DFT results

| crystal | symmetry | system | theory | remark | energy of substitution [eV] |
|---|---|---|---|---|---|
| Al6C3N2 | R-3m | lead atom occupying an aluminum lattice site (next to 3 C), 1/18 substitution | DFT-PBEsol | - | 4.99 |
| magnesium molybdenum sulfide MgMo3S4 | P-1 | selenium atom occupying a sulfur lattice site (site 3 of 4), 1/16 substitution | DFT (LDA) | doubtful: it includes the strain energy of another functional's geometry | 0.58 |
| strontium magnesium palladium silicide SrMgPdSi2 | I-4m2 | cobalt atom occupying a palladium lattice site, 1/5 substitution | hybrid DFT (HSE06) | doubtful: it includes the strain energy of another functional's geometry | 1.47 |
| RhIn5 | Pmma | Tl substituting for In (site 2 of 4), 1 in 20 | r2SCAN+SOC | doubtful: it includes the strain energy of another functional's geometry | 0.15 |
| CsCl-type IrAl | - | arsenic atom occupying an iridium lattice site, 1/16 substitution | DFT-PBEsol | - | 3.34 |
| AuZn4Ga intermetallic | P4/mmm | germanium atom occupying a gallium lattice site, 1/4 substitution | DFT-PBEsol | doubtful | 0.34 |
| Si3CGe2 | C222_1 | tin atom occupying a carbon lattice site, 1/4 substitution | optB86b-vdW | doubtful: it includes the strain energy of another functional's geometry | 1.33 |
| MgCu2SiS3Se | Cm | tellurium atom occupying a sulfur lattice site (site 2 of 2), 1/12 substitution | hybrid DFT (HSE06) | - | 1.23 |
| ordered In0.5Ga0.5P0.5Sb0.5 | I2_12_12_1 | arsenic atom occupying a phosphorus lattice site, 1/8 substitution | r2SCAN+D3(BJ) | - | 0.02 |
| W2N3 | P63/mmc | S substituting for N (3-fold site), 1 in 24 | SCAN+rVV10 | doubtful: it includes the strain energy of another functional's geometry | -1.62 |
| KNa2SbCl6 | R3 | Sr substituting for Na (site 1 of 2), 1 in 8 | MACE-MPA-0 (machine-learned potential) | - | -2.07 |
| Zr2Ta2MoC5 | C2/m | P substituting for C (next to 6 Ta), 1 in 15 | DFT-PBEsol | - | 1.39 |
| MoWO6 | P4mm | Ta substituting for W, 1 in 4 | WC | doubtful: it includes the strain energy of another functional's geometry | -0.36 |
| platinum silicide Pt2Si3 | P6_3/mmc | cobalt atom occupying a silicon lattice site (4-fold site), 1/18 substitution | DFT (r2SCAN) | - | 1.24 |
| magnesium scandium tin nitride MgSc6SnN8 | P-42m | bismuth atom occupying a tin lattice site, 1/4 substitution | hybrid DFT (HSE06) | doubtful: it includes the strain energy of another functional's geometry | 2.62 |
| Mg3Y3PtPd2 intermetallic | P31m | tin atom occupying a magnesium lattice site, 1/9 substitution | DFT (LDA) | doubtful: it includes the strain energy of another functional's geometry | -0.87 |
| mercury zinc telluride Hg3Zn4Te7 | P1 | cadmium atom occupying a mercury lattice site (site 1 of 3), 1/6 substitution | r2SCAN+D3(BJ)+SOC | doubtful: it includes the strain energy of another functional's geometry | -0.63 |
| B1 NbC | - | silver atom occupying a niobium lattice site, 1/16 substitution | DFT (r2SCAN) | - | 6.32 |
| stannite Cu2CdSiTe4 | I-42m | tungsten atom occupying a cadmium lattice site, 1/4 substitution | DFT-PBEsol | - | 3.94 |
| Ir7Al | Fm-3m | Hg substituting for Al, 1 in 4 | PBEsol+SOC | - | 3.31 |
| barium aluminum oxide Ba3AlO5 | I4/mcm | lead atom occupying an aluminum lattice site, 1/8 substitution | DFT-PBEsol | - | 5.05 |
| MgZn5SSe5 | Cm | antimony atom occupying a zinc lattice site (site 1 of 5), 1/15 substitution | hybrid DFT (HSE06) | - | 3.33 |
| Ti2WAl intermetallic | Fm-3m | niobium atom occupying a titanium lattice site, 1/16 substitution | TM | doubtful: it includes the strain energy of another functional's geometry | 0.18 |
| CuPS | Pnma | Te substituting for P, 1 in 8 | PET-OMat-S (machine-learned potential) | - | 1.37 |